Compound; Space group; Case; experimental value; Theory; Remark; γ_surf [J m⁻²]
δ′-niobium mononitride(11-20) slab; -; 8.9 Å slab; -; r²SCAN; -; 2.83
C49-titanium disilicide(001) slab; -; 3.6 Å slab; -; PBEsol; -; 2.04
Cd2AsCl(11-20) slab; P3m1; 9.0 Å slab; -; PET-MAD-S 1.6 (machine-learned potential); -; 0.20
Fe2O3; R-3c; (10-11) surface, 7.8 Å film; Fe2O3 (haematite, R-3c): mean surface energy 1.357 J/m² (surface free energy in vacuo); PET-OMat-S (machine-learned potential); -; 1.36
Ga2InSb3(11-20) slab; P3m1; 6.6 Å slab; -; PET-MAD-S 1.6 (machine-learned potential); -; 0.52
ZnTeO4(100) slab; Pnma; 14.6 Å slab; -; revPBE; doubtful: it includes the strain energy of another functional's geometry; 0.95
InSe; Pnnm; (001) surface, 10.3 Å film; -; PBEsol; -; 0.49
Nb3Te4(0001) slab; P63/m; 9.1 Å slab; -; PBE; -; 0.83
ordered CoGe0.5Si0.5(100) slab; P21; 9.1 Å slab; -; PBEsol; doubtful: it includes the strain energy of another functional's geometry; 1.79
beta-silicon nitride(0001) slab; -; 4.4 Å slab; Si3N4 (phase not stated): mean surface energy 1.8 J/m² (powder, clean, not oxidised); PBE+D3(BJ); doubtful: it includes the strain energy of another functional's geometry; 3.14
elemental silver(111) slab; Fm-3m; 12.0 Å slab; Ag (Fm-3m): mean surface energy 1.1 J/m² (solid-vapour, at the melting point); SCC-DFTB (tight binding); -; 1.08
LiPt(11-20) slab; P-6m2; 5.5 Å slab; -; PBE; -; 1.46
beta-SrSi2; I41/amd; (110) surface, 10.9 Å film; -; MACE-MPA-0 (machine-learned potential); -; 0.67
ordered AlP0.2As0.8(11-20) slab; R3m; 6.0 Å slab; -; PBEsol; doubtful: it includes the strain energy of another functional's geometry; 0.93
periclase (magnesia); -; (110) surface plane, 7.5 Å slab; MgO (Fm-3m): surface energy 1.2 J/m² (single crystal, solid-vapour); rigid-ion Morse (force field); -; 2.02
rutile ruthenium oxide(100) slab; -; 8.9 Å slab; -; PBEsol; -; 1.66
tin antimonide(100) slab; I-4m2; 15.1 Å slab; -; PBE; -; 0.28
ZrN; P63/mmc; (10-10) surface, 8.2 Å film; -; PBEsol; -; 2.39
cadmium germanium nitride(11-20) slab; R3m; 8.4 Å slab; -; LDA; doubtful: it includes the strain energy of another functional's geometry; 0.91
Al3PN2(110) slab; Cmc21; 10.1 Å slab; -; MACE-MPA-0 (machine-learned potential); -; 1.20
D022 VPt3; I4/mmm; (100) surface, 3.8 Å film; -; PET-OMat-S (machine-learned potential); -; 2.05
Ga2AlSb3; I-4m2; (100) surface, 4.4 Å film; -; PET-OMAD-S+D3(BJ) (machine-learned potential); -; 0.72
MnAu2(110) slab; I4/mmm; 11.8 Å slab; -; PBE; doubtful: it includes the strain energy of another functional's geometry; 1.25
ZrMoIr2Si2(010) slab; Pmc21; 21.7 Å slab; -; PBEsol; -; 2.80
Mg2SnZn3S3Se3(10-10) slab; P31m; 12.1 Å slab; -; PET-OMAD-S (machine-learned potential); -; 0.30
In2Al3Sb5; R3m; (11-20) surface, 6.7 Å film; -; PBEsol; -; 0.55
silver chromium disulfide(11-20) slab; R3m; 5.2 Å slab; -; PBEsol; -; 0.77
ordered CuIn0.5Al1.5(110) slab; Fmm2; 4.4 Å slab; -; PW91; doubtful: it includes the strain energy of another functional's geometry; 0.98
D03 TaW3(110) slab; -; 9.0 Å slab; -; PBEsol; -; 3.42
RuNi2Si6(10-10) slab; P-3m1; 13.3 Å slab; -; BLYP; doubtful: it includes the strain energy of another functional's geometry; 0.74
cubic cadmium selenide(110) slab; F-43m; 10.8 Å slab; -; PBE+D3(BJ); doubtful: it includes the strain energy of another functional's geometry; 0.46
TaSiAs(100) slab; P4/nmm; 8.7 Å slab; -; LDA; doubtful: it includes the strain energy of another functional's geometry; 2.23